## CH3NH adsorbed on Si-terminated ZrSi2(021) (axes c < a < b)
rev-vdW-DF2 results
remark: this method missed its lab check
formation energy relative to CH₄(g), NH₃(g) and H₂(g): -0.59 eV

## gaseous NiI2, name: nickel diiodide
r2SCAN-D4//ωB97X-D3(BJ) results
remark: not checked against measurements
ionisation energy (vertical): 9.12 eV
adiabatic electron affinity (AEA): 2.87 eV

## amorphous In-Ga-Zn oxide (In:Ga:Zn = 1:3:6), O atom (bonded to 1 Ga and 2 Zn; 3.50 Å from the defect) at interstitial H (charge -1; as a hydroxyl; nearest metals Zn at 2.4 Å, Zn at 2.5 Å, Ga at 2.8 Å, Ga at 2.9 Å and Zn at 2.9 Å)
DFT (r2SCAN) results
remark: not checked against measurements; a learned potential made the glass; it may ionize in a larger cell; metals trap two of the electrons, and in HSE06 such forms are almost never as stable as charge +1; without the cell's charged background, about 0.2 eV higher per unit of positive charge; with the core hole its sign may differ
O 1s BE shift (initial state only) vs. mean O BE of the defect-free film: -0.60 eV
O 1s BE shift (initial state only, same atom, defective minus pristine): -0.35 eV

## Br-covered Ru(0001) at a coverage of 7.9 Br atoms/nm², starting from the clean surface, 0.76 nm² cell
r2SCAN+rVV10 results
remark: from a provisional projection
mean ICOHP per Br-Ru bond, added Br with 2 Ru neighbors: -2.01 eV
mean ICOBI per Br–Ru bond, added Br with 2 Ru neighbors: 0.33

## isolated neutral Na–Sr diatomic system, lowest electronic state found, relative to the separate atoms
scalar-relativistic MP2 results
remark: not checked against measurements
interaction energy ΔE_int at 0.7 Å: 300.5 eV
interaction energy ΔE_int at 0.8 Å: 186.2 eV
interaction energy ΔE_int at 0.9 Å: 122.3 eV
interaction energy ΔE_int at 1 Å: 84.38 eV
interaction energy ΔE_int at 1.1 Å: 59.89 eV
interaction energy ΔE_int at 1.2 Å: 42.76 eV

## gaseous Cu(NH2NH)
ωB97X-D3(BJ) results
total dipole moment: 4.08 D

## AlMe3 adsorbed on bare Ni(111), coverage 1.20 per nm², intact
r2SCAN+rVV10 results
remark: at best metastable, as a reacted form is lower in r2SCAN+rVV10
substrate deformation energy E_def,sub: 0.26 eV
adsorbate strain energy (distortion/interaction analysis): 2.36 eV
interaction energy of the deformed adsorbate and surface: -4.31 eV
change in nonlocal dispersion energy on adsorption: -0.55 eV

## amorphous InGaZnO₄ cooled from the melt at 3 K/ps, O atom (neighbours Ga at 1.82 Å (which has 4 O), Zn at 1.92 Å (4 O), Zn at 1.99 Å (4 O); 2.47 Å from the defect) at interstitial H (charge -1; as H on metal; nearest metals Zn at 1.7 Å, In at 2.0 Å, Ga at 2.4 Å, Zn at 3.0 Å and Ga at 3.1 Å)
LAK ΔSCF on r2SCAN geometries results
remark: not checked against measurements; a learned potential made the glass; usually not the lowest form at this charge; without the cell's charged background, about 0.2 eV higher per unit of positive charge
O 1s chemical shift in binding energy, referenced to the average of all O sites in the defect-free film: -0.59 eV